Relaxed structures from a DFT study of interstitial O near the interface of SiO2 on the polar faces of GaN

They can include metastable forms and reference structures, such as a clean host or a free molecule. Learned potentials proposed many of the starting structures, and made any amorphous part.

A periodic cell (Ga79H6N75O74Si33), relaxed in r2SCAN:
267
Lattice="11.4786 0 0 -0.4415 11.4701 0 0.483 -0.349 25.1699" pbc="T T T"
N 2.276 8.861 0.449
N 8.441 7.215 0.483
N 4.57 11.117 0.608
N 9.355 4.194 0.703
N 3.197 5.743 0.722
N 0.096 6.491 0.721
N 5.386 8.015 0.691
N 6.224 4.89 0.752
N 10.685 9.572 0.83
N 7.697 10.351 0.825
N 1.86 0.468 0.859
N 10.286 1.197 0.914
N 7.171 1.93 0.901
N 0.982 3.478 0.858
N 4.08 2.732 0.975
Ga 4.048 9.353 1.231
Ga 7.99 5.449 1.266
Ga 1.855 7.071 1.279
Ga 10.227 7.744 1.255
Ga 7.176 8.549 1.323
Ga 1 10.098 1.337
Ga 6.737 0.113 1.385
Ga 3.693 0.889 1.355
Ga 8.948 2.443 1.443
Ga 2.734 4.007 1.45
Ga 11.095 4.75 1.371
Ga 4.97 6.209 1.384
Ga 0.537 1.712 1.512
Ga 5.853 3.192 1.53
Ga 9.424 10.893 1.494
N 10.217 7.779 3.245
N 4.056 9.317 3.231
N 6.721 0.119 3.344
N 3.649 0.892 3.334
N 11.113 4.731 3.327
N 8.027 5.504 3.259
N 4.95 6.259 3.323
N 1.863 7.051 3.259
N 7.157 8.537 3.278
N 0.989 10.069 3.295
N 0.552 1.681 3.429
N 8.918 2.444 3.393
N 5.837 3.195 3.442
N 2.733 3.985 3.382
N 9.382 10.844 3.417
Ga 0.084 6.53 3.917
Ga 8.475 7.267 3.947
Ga 5.382 8.051 3.935
Ga 1.882 0.377 3.972
Ga 10.253 1.169 4.024
Ga 7.156 1.9 4.011
Ga 4.051 2.681 4.006
Ga 0.963 3.481 4.009
Ga 9.342 4.248 3.973
Ga 6.282 5.002 3.988
Ga 3.179 5.779 3.967
Ga 2.313 8.813 3.953
Ga 10.706 9.54 3.959
Ga 7.602 10.314 3.979
Ga 4.512 11.079 3.967
N 1.862 0.371 5.922
N 7.134 1.907 5.945
N 0.957 3.463 5.939
N 9.337 4.247 5.925
N 6.264 5.003 5.935
N 3.181 5.771 5.915
N 0.084 6.527 5.888
N 8.47 7.28 5.911
N 5.388 8.046 5.909
N 2.307 8.813 5.918
N 10.707 9.549 5.913
N 7.595 10.316 5.934
N 4.508 11.081 5.931
N 10.245 1.153 5.964
N 4.043 2.687 5.954
Ga 8.902 2.445 6.529
Ga 6.716 0.122 6.579
Ga 3.617 0.886 6.562
Ga 0.554 1.661 6.554
Ga 5.824 3.212 6.559
Ga 2.719 3.991 6.555
Ga 11.115 4.745 6.553
Ga 8.014 5.513 6.6
Ga 4.941 6.269 6.589
Ga 1.847 7.028 6.554
Ga 10.232 7.785 6.571
Ga 7.149 8.542 6.59
Ga 4.07 9.304 6.589
Ga 0.974 10.074 6.59
Ga 9.374 10.812 6.557
N 8.883 2.438 8.45
N 6.72 0.127 8.539
N 3.61 0.888 8.514
N 0.563 1.641 8.498
N 5.815 3.219 8.506
N 2.697 4 8.487
N 11.114 4.729 8.498
N 1.842 7.023 8.497
N 10.213 7.794 8.529
N 9.386 10.799 8.506
N 7.992 5.513 8.56
N 4.936 6.261 8.557
N 7.15 8.547 8.557
N 4.074 9.3 8.565
N 0.968 10.077 8.566
Ga 10.227 1.163 9.012
Ga 7.134 1.939 9.137
Ga 4.02 2.717 9.064
Ga 0.955 3.43 9.14
Ga 9.335 4.207 9.098
Ga 0.072 6.528 9.14
Ga 4.504 11.114 9.145
Ga 1.868 0.384 9.223
Ga 6.23 4.976 9.242
Ga 3.156 5.758 9.204
Ga 8.468 7.282 9.243
Ga 5.411 8.017 9.225
Ga 2.28 8.78 9.17
Ga 10.698 9.539 9.239
Ga 7.629 10.331 9.186
N 10.188 1.183 10.89
N 3.969 2.75 10.947
N 9.324 4.184 11.008
N 7.101 1.948 11.087
N 0.911 3.366 11.1
N 3.147 5.754 11.133
N 0.052 6.533 11.053
N 2.302 8.772 11.116
N 7.691 10.36 11.138
N 4.495 11.127 11.141
N 8.441 7.272 11.224
N 5.42 8.039 11.243
N 1.901 0.392 11.268
N 6.196 4.948 11.262
N 10.738 9.517 11.273
Ga 4.054 9.316 11.509
Ga 11.104 4.714 11.559
Ga 6.756 0.157 11.713
Ga 3.707 1.04 11.731
Ga 0.409 1.562 11.682
Ga 8.893 2.423 11.665
Ga 5.695 3.112 11.729
Ga 8.016 5.428 11.734
Ga 9.492 10.925 11.687
Ga 2.664 3.963 11.786
Ga 4.866 6.243 11.943
Ga 1.802 6.98 11.859
Ga 10.226 7.702 11.895
Ga 7.197 8.618 11.919
Ga 1.051 10.041 11.928
O 10.996 0.383 13.175
O 4.872 2.07 13.21
H 2.623 3.862 13.307
O 11.165 4.98 13.352
H 1.641 6.976 13.373
O 6.692 0.007 13.485
O 9.044 2.123 13.46
O 8.442 5.119 13.473
O 7.245 9.009 13.704
O 1.512 9.848 13.667
O 4.84 6.262 13.775
O 10.052 7.888 13.884
Si 9.851 5.172 14.192
Si 9.879 0.992 14.25
Si 7.071 10.457 14.413
O 3.314 8.138 14.737
O 8.543 11.169 14.706
Si 4.985 2.479 14.798
O 6.16 3.631 14.822
O 9.834 6.792 14.899
Si 2.469 9.515 14.897
O 3.591 10.698 14.949
Si 3.975 6.696 15.067
O 3.548 3.035 15.289
O 2.794 5.587 15.343
O 10.647 1.711 15.483
O 9.999 4.347 15.542
O 5.399 1.278 15.788
O 0.995 3.561 15.828
O 7.549 5.848 15.832
O 6.148 10.364 15.761
Si 2.524 4.103 15.94
Si 4.745 11.151 15.999
Si 10.942 3.164 16.141
Si 6.906 4.321 16.086
Si 8.666 6.967 16.224
O 1.675 9.435 16.293
O 8.436 8.555 16.419
O 4.849 6.854 16.469
O 7.949 3.264 16.723
O 10.669 9.931 16.856
O 5.755 4.54 17.205
Si 9.164 9.676 17.396
O 2.795 4.157 17.509
Si 0.651 9.582 17.504
O 4.191 10.825 17.484
O 9.272 6.471 17.641
O 8.246 10.996 17.625
O 10.414 3.113 17.684
Si 5.384 6.016 17.769
Si 8.827 3.154 18.095
O 0.598 8.185 18.347
O 6.765 6.549 18.496
O 1.133 10.794 18.486
O 8.455 1.817 18.899
Si 2.911 4.906 18.912
O 4.231 5.866 18.891
Si 8.279 6.04 18.889
O 9.406 9.14 18.912
Si 4.907 -0.207 19.02
Si 8.057 0.257 18.96
O 8.43 4.431 19.018
O 6.48 0.101 19.085
O 1.609 5.826 19.184
O 4.123 1.183 19.319
Si 1.086 7.293 19.618
O 3.055 3.691 19.948
Si 1.292 -0.119 19.993
O 4.046 10.042 20.02
O 1.724 1.429 20.205
Si 3.208 2.123 20.281
O 8.729 6.692 20.282
O 2.33 8.053 20.302
Si 9.522 10.065 20.258
O 8.224 11.016 20.289
O 10.766 11.096 20.286
O 11.331 7.056 20.66
Si 2.9 9.403 20.983
O 1.708 10.499 21.064
Si 9.853 7.349 21.246
O 9.638 8.949 21.404
O 3.947 2.199 21.709
O 5.348 0.037 22.334
O 3.254 8.979 22.518
O 9.62 6.73 22.748
Si 4.824 1.465 22.828
O 5.744 8.956 23.411
O 4.908 4.472 23.511
O 11.037 4.61 23.544
O 1.121 7.644 23.501
O 6.032 2.23 23.602
O 9.77 2.238 23.612
O 8.344 4.415 23.631
O 2.315 5.034 23.561
O 6.962 6.571 23.645
O 1.109 1.202 23.738
O 7.775 -0.245 23.795
O 4.26 6.91 23.8
O 8.353 8.645 23.767
Si 2.269 8.712 23.802
Ga 5.588 10.693 23.786
O 9.904 10.668 23.816
Ga 0.757 5.897 23.935
Si 8.522 7.056 23.899
O 1.588 10.198 23.887
O 3.69 1.002 23.963
Si 9.774 3.775 24.049
Ga 6.588 4.002 23.978
Ga 10.842 0.905 24.113
Si 3.762 5.381 24.095
Si 5.72 7.555 24.09
Si 8.438 10.171 24.223
Si 2.286 0.275 24.269
H 7.622 1.55 25.045
H 1.477 3.073 25.005
H 11.12 9.348 24.983
H 4.642 2.412 25.13

A periodic cell (Ga79H6N75O74Si33, charge +1, net moment 1 μB), relaxed in r2SCAN:
267
Lattice="11.4786 0 0 -0.4415 11.4701 0 0.483 -0.349 25.1699" pbc="T T T"
N 2.291 8.857 0.439
N 8.451 7.207 0.513
N 4.59 11.12 0.59
N 9.377 4.186 0.695
N 6.246 4.888 0.743
N 3.221 5.741 0.704
N 0.112 6.482 0.709
N 5.406 8.025 0.674
N 1.007 3.471 0.844
N 10.699 9.566 0.827
N 7.716 10.364 0.841
N 1.875 0.461 0.859
N 10.312 1.193 0.904
N 7.194 1.931 0.891
N 4.107 2.729 0.965
Ga 10.248 7.737 1.244
Ga 4.067 9.357 1.204
Ga 3.712 0.887 1.331
Ga 8.012 5.435 1.26
Ga 1.876 7.065 1.25
Ga 7.193 8.558 1.316
Ga 1.016 10.092 1.322
Ga 6.75 0.12 1.373
Ga 8.973 2.434 1.429
Ga 2.76 4.003 1.423
Ga 11.119 4.741 1.351
Ga 4.995 6.214 1.355
Ga 0.558 1.71 1.501
Ga 5.878 3.19 1.516
Ga 9.448 10.895 1.488
N 1.899 7.048 3.235
N 10.251 7.777 3.238
N 4.092 9.32 3.21
N 6.753 0.123 3.34
N 3.678 0.89 3.323
N 11.148 4.722 3.314
N 8.062 5.494 3.252
N 4.989 6.259 3.301
N 7.191 8.539 3.274
N 1.019 10.072 3.284
N 0.582 1.678 3.423
N 8.954 2.434 3.385
N 5.873 3.188 3.432
N 2.767 3.978 3.36
N 9.417 10.848 3.415
Ga 3.217 5.773 3.923
Ga 0.122 6.523 3.881
Ga 8.508 7.26 3.92
Ga 5.414 8.052 3.904
Ga 2.349 8.816 3.912
Ga 10.739 9.542 3.936
Ga 4.546 11.082 3.943
Ga 1.914 0.379 3.956
Ga 10.289 1.169 4.02
Ga 7.195 1.899 4.003
Ga 4.087 2.678 3.982
Ga 1.002 3.475 3.987
Ga 9.377 4.235 3.95
Ga 6.317 4.995 3.96
Ga 7.636 10.317 3.959
N 1.904 0.379 5.921
N 7.19 1.906 5.948
N 4.092 2.686 5.94
N 1.008 3.456 5.928
N 9.379 4.228 5.908
N 6.313 4.991 5.911
N 3.236 5.76 5.871
N 0.137 6.52 5.858
N 8.514 7.268 5.891
N 5.432 8.046 5.885
N 2.356 8.824 5.88
N 10.751 9.557 5.895
N 7.645 10.319 5.925
N 4.557 11.086 5.915
N 10.296 1.155 5.975
Ga 3.667 0.888 6.537
Ga 8.954 2.439 6.542
Ga 5.872 3.206 6.541
Ga 2.771 3.99 6.523
Ga 11.154 4.733 6.5
Ga 4.992 6.26 6.534
Ga 1.916 7.032 6.479
Ga 10.284 7.786 6.509
Ga 7.197 8.54 6.544
Ga 4.116 9.31 6.546
Ga 9.422 10.815 6.543
Ga 6.764 0.121 6.559
Ga 0.6 1.666 6.559
Ga 8.062 5.494 6.562
Ga 1.021 10.073 6.553
N 11.15 4.72 8.447
N 1.948 7.035 8.412
N 6.781 0.123 8.531
N 3.671 0.89 8.501
N 0.62 1.662 8.543
N 8.95 2.426 8.486
N 5.869 3.208 8.498
N 2.756 4.005 8.467
N 8.049 5.479 8.533
N 5.005 6.247 8.5
N 10.288 7.793 8.466
N 7.212 8.539 8.526
N 4.132 9.312 8.531
N 1.023 10.079 8.539
N 9.442 10.802 8.51
Ga 4.073 2.718 9.05
Ga 0.18 6.518 8.978
Ga 10.284 1.146 9.052
Ga 7.185 1.932 9.135
Ga 1.008 3.491 9.109
Ga 9.396 4.205 9.112
Ga 3.235 5.767 9.149
Ga 8.547 7.251 9.127
Ga 5.451 8.004 9.13
Ga 2.341 8.783 9.121
Ga 4.566 11.119 9.122
Ga 1.941 0.372 9.181
Ga 6.28 4.969 9.214
Ga 10.756 9.533 9.203
Ga 7.683 10.325 9.154
N 0.253 6.52 10.848
N 4.016 2.749 10.939
N 10.293 1.139 10.974
N 7.164 1.925 11.097
N 0.953 3.494 11.126
N 9.391 4.187 11.057
N 3.253 5.771 11.075
N 8.557 7.223 11.111
N 5.46 8.012 11.148
N 2.375 8.797 11.076
N 7.732 10.318 11.139
N 4.561 11.134 11.134
N 6.237 4.939 11.237
N 10.797 9.473 11.233
N 1.962 0.4 11.277
Ga 0.553 1.67 11.454
Ga 4.127 9.32 11.452
Ga 11.124 4.856 11.585
Ga 7.257 8.515 11.617
Ga 6.815 0.134 11.715
Ga 3.775 1.046 11.748
Ga 8.965 2.406 11.68
Ga 5.752 3.103 11.719
Ga 8.041 5.417 11.739
Ga 10.385 7.591 11.65
Ga 2.76 4.015 11.766
Ga 1.918 6.994 11.775
Ga 9.529 10.85 11.772
Ga 4.928 6.244 11.946
Ga 1.091 10.024 11.905
O 10.641 6.058 13.046
O 4.889 2.054 13.217
H 2.719 3.968 13.289
H 1.724 6.93 13.287
O 10.552 -0.074 13.43
O 6.693 -0.119 13.49
O 8.989 2.094 13.453
O 8.172 5.394 13.533
O 6.88 8.574 13.564
O 1.447 9.762 13.65
O 4.826 6.431 13.77
O 7.799 9.377 14.112
Si 9.592 5.635 14.236
Si 9.772 1.012 14.351
Si 4.92 2.501 14.808
Si 6.98 10.806 14.777
O 6.066 3.666 14.865
O 3.251 8.188 14.898
O 10.078 4.318 15.006
Si 2.337 9.527 14.956
O 3.396 10.774 15.032
Si 3.987 6.759 15.121
O 9.604 6.907 15.246
O 8.686 0.173 15.251
O 3.472 3.023 15.279
O 2.852 5.604 15.348
O 10.774 1.783 15.356
O 0.971 3.723 15.711
O 5.337 1.289 15.791
Si 10.916 3.294 15.932
Si 2.506 4.144 15.948
O 5.911 10.366 15.871
O 7.426 5.815 16.037
Si 4.524 11.209 16.102
Si 6.79 4.307 16.177
O 1.465 9.518 16.301
O 4.858 6.848 16.529
Si 8.549 6.934 16.466
O 7.877 3.249 16.721
O 8.159 8.499 16.715
O 10.452 9.878 16.911
O 5.622 4.474 17.29
O 10.337 3.323 17.462
O 2.693 4.146 17.529
Si 0.461 9.604 17.541
Si 8.994 9.616 17.574
O 4.038 10.924 17.595
O 8.045 10.903 17.774
Si 5.303 5.973 17.852
O 9.175 6.451 17.874
Si 8.814 3.17 18.056
O 0.498 8.193 18.348
O 0.896 10.824 18.538
O 6.652 6.441 18.67
O 8.576 1.789 18.846
Si 2.78 4.908 18.936
O 4.095 5.869 18.916
Si 4.834 -0.125 19.126
Si 7.985 0.299 19.059
O 8.366 4.348 19.086
Si 8.175 5.961 19.069
O 9.363 9.161 19.083
O 6.391 0.28 19.168
O 1.482 5.838 19.189
O 3.999 1.227 19.412
Si 0.994 7.317 19.622
O 2.902 3.713 19.997
Si 1.175 -0.106 20.072
O 4.022 10.066 20.064
O 1.606 1.443 20.295
O 2.262 8.071 20.276
Si 3.078 2.159 20.369
Si 9.423 10.099 20.418
O 8.127 11.063 20.405
O 8.626 6.613 20.465
O 10.676 11.114 20.491
O 11.248 7.117 20.682
Si 2.851 9.403 20.979
O 1.669 10.505 21.068
Si 9.787 7.356 21.324
O 9.507 8.943 21.528
O 3.86 2.243 21.779
O 5.355 0.081 22.303
O 3.234 8.971 22.502
Si 4.805 1.488 22.833
O 9.667 6.739 22.841
O 5.735 8.964 23.379
O 4.934 4.498 23.479
O 11.068 4.57 23.532
O 2.33 5.037 23.548
O 1.12 7.634 23.503
O 6.018 2.246 23.607
O 9.769 2.218 23.614
O 8.364 4.411 23.627
O 6.97 6.562 23.648
O 1.125 1.194 23.731
Ga 5.595 10.706 23.744
O 7.783 -0.248 23.794
O 4.267 6.924 23.794
O 8.316 8.632 23.837
Si 2.268 8.701 23.796
O 9.908 10.652 23.821
Ga 0.761 5.885 23.914
Si 8.524 7.046 23.945
O 1.583 10.185 23.893
O 3.711 0.967 23.982
Si 9.79 3.759 24.038
Ga 6.603 4.014 23.963
Ga 10.857 0.892 24.096
Si 3.779 5.389 24.072
Si 5.732 7.566 24.069
Si 8.441 10.169 24.239
Si 2.294 0.26 24.269
H 7.649 1.551 25.035
H 1.497 3.062 24.99
H 11.133 9.342 24.98
H 4.689 2.409 25.121

A periodic cell (Ga79H6N75O74Si33, charge +1, net moment 1 μB), relaxed in r2SCAN:
267
Lattice="11.4786 0 0 -0.4415 11.4701 0 0.483 -0.349 25.1699" pbc="T T T"
N 2.311 8.852 0.44
N 8.467 7.203 0.516
N 4.606 11.12 0.598
N 9.395 4.183 0.704
N 6.262 4.886 0.748
N 3.236 5.738 0.714
N 0.13 6.481 0.719
N 5.421 8.021 0.683
N 10.72 9.563 0.831
N 7.734 10.362 0.848
N 1.897 0.461 0.86
N 10.331 1.189 0.906
N 7.213 1.928 0.894
N 1.026 3.469 0.85
N 4.125 2.727 0.97
Ga 10.265 7.735 1.249
Ga 4.084 9.356 1.208
Ga 3.732 0.885 1.339
Ga 8.028 5.432 1.264
Ga 1.894 7.066 1.258
Ga 7.21 8.554 1.319
Ga 1.04 10.09 1.32
Ga 6.768 0.117 1.377
Ga 8.993 2.429 1.432
Ga 2.779 4.002 1.432
Ga 11.138 4.738 1.355
Ga 5.012 6.211 1.361
Ga 0.577 1.707 1.503
Ga 5.897 3.188 1.518
Ga 9.468 10.892 1.489
N 1.92 7.048 3.247
N 10.271 7.775 3.247
N 4.111 9.319 3.218
N 6.773 0.12 3.345
N 3.699 0.888 3.331
N 11.17 4.72 3.319
N 8.082 5.49 3.261
N 5.007 6.259 3.307
N 7.212 8.536 3.28
N 1.042 10.069 3.287
N 0.603 1.678 3.428
N 8.974 2.429 3.389
N 5.892 3.186 3.435
N 2.787 3.98 3.371
N 9.44 10.845 3.417
Ga 9.4 4.23 3.95
Ga 3.239 5.775 3.937
Ga 0.145 6.521 3.887
Ga 8.527 7.258 3.927
Ga 5.433 8.051 3.908
Ga 2.372 8.816 3.924
Ga 10.762 9.542 3.938
Ga 1.933 0.376 3.959
Ga 10.31 1.165 4.025
Ga 7.215 1.896 4.005
Ga 4.106 2.677 3.986
Ga 1.022 3.474 3.994
Ga 6.332 4.994 3.962
Ga 7.659 10.317 3.961
Ga 4.567 11.078 3.951
N 1.924 0.377 5.923
N 4.109 2.686 5.943
N 1.028 3.459 5.937
N 9.409 4.219 5.907
N 6.322 4.99 5.914
N 3.263 5.766 5.891
N 0.163 6.516 5.868
N 8.534 7.262 5.908
N 5.455 8.047 5.89
N 2.383 8.824 5.897
N 10.777 9.558 5.9
N 7.671 10.321 5.926
N 4.58 11.082 5.925
N 10.32 1.148 5.983
N 7.21 1.906 5.951
Ga 3.687 0.886 6.535
Ga 8.976 2.431 6.544
Ga 5.888 3.203 6.54
Ga 2.792 3.994 6.53
Ga 11.176 4.733 6.515
Ga 8.079 5.468 6.544
Ga 1.939 7.035 6.498
Ga 10.315 7.787 6.5
Ga 7.213 8.55 6.542
Ga 6.79 0.119 6.567
Ga 0.624 1.666 6.563
Ga 5.02 6.271 6.558
Ga 4.146 9.305 6.568
Ga 1.047 10.074 6.563
Ga 9.445 10.809 6.559
N 1.964 7.042 8.438
N 6.81 0.119 8.533
N 3.688 0.891 8.492
N 0.646 1.669 8.545
N 8.971 2.413 8.488
N 5.881 3.204 8.496
N 2.776 4.019 8.475
N 11.169 4.727 8.472
N 8.063 5.437 8.509
N 5.043 6.276 8.539
N 10.316 7.797 8.465
N 7.241 8.555 8.528
N 9.47 10.791 8.53
N 4.178 9.302 8.559
N 1.054 10.079 8.552
Ga 4.085 2.716 9.045
Ga 0.192 6.528 9.005
Ga 8.557 7.235 8.989
Ga 10.313 1.141 9.052
Ga 7.199 1.928 9.133
Ga 1.033 3.494 9.124
Ga 9.417 4.181 9.121
Ga 2.382 8.792 9.136
Ga 4.589 11.127 9.118
Ga 1.964 0.38 9.186
Ga 6.291 4.958 9.216
Ga 3.265 5.779 9.16
Ga 5.519 8.023 9.217
Ga 10.79 9.528 9.222
Ga 7.708 10.328 9.206
N 4 2.748 10.929
N 0.264 6.533 10.879
N 8.439 6.837 10.901
N 10.338 1.129 10.966
N 7.164 1.964 11.091
N 0.973 3.506 11.145
N 9.434 4.101 11.083
N 3.298 5.789 11.088
N 2.425 8.814 11.094
N 4.569 11.164 11.098
N 7.754 10.411 11.166
N 1.989 0.424 11.287
N 6.193 4.899 11.252
N 5.558 8.065 11.282
N 10.886 9.504 11.253
Ga 0.572 1.678 11.495
Ga 4.169 9.36 11.483
Ga 11.136 4.859 11.6
Ga 8.989 2.322 11.701
Ga 5.715 3.084 11.724
Ga 6.808 0.206 11.751
Ga 3.788 1.05 11.751
Ga 2.781 4.027 11.774
Ga 7.992 5.158 11.789
Ga 1.988 7.007 11.774
O 8.735 7.776 11.849
Ga 9.573 10.855 11.78
Ga 10.691 7.697 11.929
Ga 1.16 10.077 11.919
Ga 4.966 6.266 11.998
Ga 7.111 8.875 12.143
O 10.671 6.067 13.087
O 4.878 2.032 13.205
H 2.761 3.985 13.296
H 1.684 6.957 13.273
O 10.672 -0.036 13.399
O 8.858 1.901 13.447
O 6.071 11.174 13.443
O 8.188 5.354 13.544
O 1.383 9.686 13.662
O 4.782 6.392 13.809
O 7.353 8.975 13.914
Si 9.601 5.604 14.26
Si 9.683 0.842 14.357
Si 6.913 10.395 14.586
Si 4.916 2.448 14.812
O 6.035 3.641 14.858
O 10.104 4.244 14.938
O 3.161 8.116 14.918
O 8.649 -0.204 15.045
Si 2.302 9.49 14.964
O 3.378 10.719 14.986
Si 3.907 6.694 15.144
O 3.461 2.955 15.288
O 2.775 5.518 15.331
O 9.602 6.847 15.287
O 10.558 1.674 15.439
O 0.939 3.526 15.681
O 5.347 1.22 15.754
O 5.874 10.227 15.814
Si 10.854 3.194 15.924
Si 2.45 4.048 15.936
O 7.357 5.826 16.015
Si 4.549 11.129 16.04
Si 6.749 4.307 16.165
O 1.44 9.526 16.31
Si 8.484 6.943 16.451
O 4.759 6.79 16.555
O 7.862 3.273 16.701
O 8.125 8.51 16.681
O 10.424 9.882 16.883
O 5.585 4.439 17.287
O 10.304 3.334 17.458
O 2.609 4.098 17.52
Si 0.419 9.599 17.536
Si 8.951 9.639 17.523
O 4.029 10.884 17.539
O 8.021 10.941 17.725
Si 5.238 5.924 17.869
O 9.091 6.456 17.868
Si 8.778 3.179 18.049
O 0.457 8.179 18.331
O 0.85 10.809 18.546
O 6.578 6.413 18.686
O 8.523 1.8 18.833
Si 2.704 4.86 18.929
O 4.033 5.798 18.93
Si 7.938 0.305 19.022
O 9.313 9.178 19.039
Si 4.79 -0.146 19.067
O 6.344 0.274 19.137
O 8.323 4.346 19.087
Si 8.112 5.956 19.068
O 1.416 5.808 19.171
O 3.94 1.201 19.353
Si 0.953 7.298 19.599
O 2.818 3.668 19.994
O 3.968 10.062 20.03
Si 1.131 -0.144 20.087
O 2.241 8.029 20.244
O 1.584 1.392 20.341
Si 3.051 2.119 20.354
Si 9.366 10.096 20.384
O 8.074 11.066 20.369
O 8.577 6.605 20.462
O 10.626 11.102 20.495
O 11.208 7.125 20.666
Si 2.819 9.367 20.95
O 1.607 10.432 21.069
Si 9.744 7.355 21.304
O 9.438 8.938 21.496
O 3.89 2.219 21.733
O 5.357 0.064 22.31
O 3.231 8.933 22.468
Si 4.821 1.485 22.815
O 9.657 6.74 22.826
O 5.731 8.962 23.394
O 4.939 4.486 23.493
O 11.076 4.578 23.541
O 1.121 7.64 23.517
O 6.039 2.242 23.585
O 9.785 2.217 23.624
O 8.377 4.411 23.64
O 2.339 5.035 23.561
O 1.138 1.187 23.736
O 6.975 6.556 23.655
Ga 5.609 10.707 23.75
O 7.799 -0.252 23.801
O 4.276 6.919 23.803
O 8.317 8.626 23.85
Si 2.289 8.694 23.784
O 9.925 10.641 23.828
Ga 0.772 5.888 23.921
Si 8.53 7.039 23.945
O 1.632 10.188 23.891
O 3.721 0.997 23.976
Si 9.804 3.758 24.045
Ga 6.615 4.007 23.961
Ga 10.871 0.884 24.096
Si 3.788 5.384 24.082
Si 5.741 7.563 24.078
Si 8.456 10.164 24.244
Si 2.319 0.266 24.268
H 7.67 1.548 25.037
H 1.519 3.062 24.996
H 11.153 9.335 24.983
H 4.696 2.403 25.125
